DFT results

Task: estimate the hybrid DFT (HSE06) result for a near-interface hydrogen interstitial in HfO2/SiO2/strained Si0.5Ge0.5(001) (lattice-matched in plane to Si) (0.6 Å into the amorphous SiO2 from interface 1, the upper (001) face of Si0.5Ge0.5 against SiO2, bonded to 1 Ge + 1 Si at charge +1, bonded to 1 Si at charge -1) (remark: one site in one model; its rebonding leaves an atom further out short of a bond).
Answer: net spin moment (charge state -1) 0.00 μB, length of the H atom's shortest bond, to Si (charge state -1) 1.490 Å and intrinsic atomic orbital (IAO) charge of the H atom (charge state -1) -0.19 e

Q: What does hybrid DFT (HSE06) give for C on Si's site near the interface of SiO2 on the polar faces of 4H-SiC (5.2 Å into the amorphous SiO2 from interface 2, the C face, (000-1), of 4H-SiC against SiO2, at a site bonded to 4 O) (remark: one site in one model)?
A: The net spin moment (charge state -2) is 0.00 μB, the length of the C atom's shortest bond, to O (charge state -2) is 1.296 Å and the intrinsic atomic orbital (IAO) charge of the C atom (charge state -2) is 0.20 e.

Task: estimate the hybrid DFT (HSE06) result for H_i near the SiO2/Si-strained Si0.75Ge0.25(110) interface (0.4 Å into the amorphous SiO2 from interface 1, bonded to 1 Si at charge +1, bonded to 1 Si at charge -1) (remark: one site in one model).
Answer: net spin moment (charge state 0) 1 μB, length of the H atom's shortest bond, to Si (charge state 0) 1.515 Å, intrinsic atomic orbital (IAO) charge of the H atom (charge state 0) -0.09 e and largest Hirshfeld spin of one atom, on Si (charge state 0) 0.33 μB

Task: estimate the hybrid DFT (HSE06) result for P on Si's site with added H near the interface of SiO2 on Si(001) (model 3) (7.7 Å into the Si from interface 1) (remark: one site in one model; the passivant doesn't stay bonded at the defect).
Answer: net spin moment (charge state 0) 0.00 μB

Q: What does hybrid DFT (HSE06) give for H interstitial near Si3N4 on both polar faces of GaN (4.9 Å into the GaN from interface 2, the N face, (000-1), of GaN against Si3N4, bonded to 1 N at charge +1, bonded to 3 Ga at charge -1) (remark: one site in one model)?
A: The net spin moment (charge state -1) is 0.00 μB, the length of the H atom's shortest bond, to Ga (charge state -1) is 1.824 Å and the intrinsic atomic orbital (IAO) charge of the H atom (charge state -1) is -0.25 e.

Q: What does hybrid DFT (HSE06) give for a two-Si-coordinated N dangling bond with extra H near the interface of Si3N4 and the polar faces of Al0.25Ga0.75N (2.8 Å into the amorphous Si3N4 from interface 1, the metal face, (0001), of Al0.25Ga0.75N against Si3N4) (remark: one site in one model)?
A: The net spin moment (charge state +1) is 1 μB and the largest Hirshfeld spin of one atom, on N (charge state +1) is 0.61 μB.

Task: estimate the hybrid DFT (HSE06) result for Ti on In's site near the interface of amorphous HfO2 on amorphous In3GaZn2O8 (0.9 Å into the amorphous In3GaZn2O8 from interface 2, at a site bonded to 6 O) (remark: one site in one model).
Answer: net spin moment (charge state +1) 0.00 μB, length of the Ti atom's shortest bond, to O (charge state +1) 1.763 Å and intrinsic atomic orbital (IAO) charge of the Ti atom (charge state +1) 1.54 e

Q: What does hybrid DFT (HSE06) give for an N vacancy near the Si3N4-on-Si(001) interface after O addition to the defect (2.1 Å into the amorphous Si3N4 from interface 1) (remark: one site in one model)?
A: The net spin moment (charge state +1) is 0.00 μB, the length of the O atom's shortest bond, to Si (charge state +1) is 1.730 Å and the intrinsic atomic orbital (IAO) charge of the O atom (charge state +1) is -0.83 e.

Q: What does hybrid DFT (HSE06) give for an ordinary As-As bond with 2 additional hydrogen atoms close to the interface between an Al2O3 overlayer and As-terminated In0.5Ga0.5As(001) (1.2 Å into the In0.5Ga0.5As from interface 2, the lower As-terminated (001) face of In0.5Ga0.5As against Al2O3) (remark: one site in one model; the passivant doesn't stay bonded at the defect; its depth differs with its charge)?
A: The net spin moment (charge state +2) is 0.00 μB.

Task: estimate the hybrid DFT (HSE06) result for magnesium ad-atom on a single freestanding sheet of 2H-phase MoSe2 (remark: such sites, shapes and spins missed their lab check).
Answer: net spin moment (charge +2) 0.0 μB, distance from the Mg atom to its nearest neighbour, Se (charge +2) 2.51 Å, height of the Mg atom above the sheet's outer atomic plane (charge +2) 1.56 Å, Bader charge of the Mg atom (charge +2) 1.62 e, net spin moment (charge +1) 1 μB and distance from the Mg atom to its nearest neighbour, Se (charge +1) 2.73 Å

Q: What does hybrid DFT (HSE06) give for iodine ad-atom on a single freestanding sheet of 2H-phase MoTe2 (remark: such sites, shapes and spins missed their lab check)?
A: The net spin moment (charge +1) is 0.0 μB, the distance from the I atom to its nearest neighbour, Te (charge +1) is 2.73 Å, the height of the I atom above the sheet's outer atomic plane (charge +1) is 2.43 Å, the Bader charge of the I atom (charge +1) is -0.17 e, the net spin moment (charge 0) is 1 μB and the distance from the I atom to its nearest neighbour, Te (charge 0) is 3.08 Å.

Task: estimate the hybrid DFT (HSE06) result for vacant O site near the boundary between HfO2 and GaAs(110) (4.2 Å into the amorphous HfO2 from interface 1, the upper (110) face of GaAs against HfO2, at a site bonded to 4 Hf) (remark: one site in one model; the defect moves or rebonds away from this site).
Answer: net spin moment (charge state +2) 0.00 μB and shortest distance across the vacancy, Hf-Hf (charge state +2) 3.31 Å

Task: estimate the hybrid DFT (HSE06) result for an O vacancy near the interface of amorphous Al2O3 on bixbyite In2O3(001) (3.0 Å into the amorphous Al2O3 from interface 1, at a site bonded to 3 Al) (remark: one site in one model).
Answer: net spin moment (charge state 0) 0.00 μB and shortest distance across the vacancy, Al-Al (charge state 0) 2.75 Å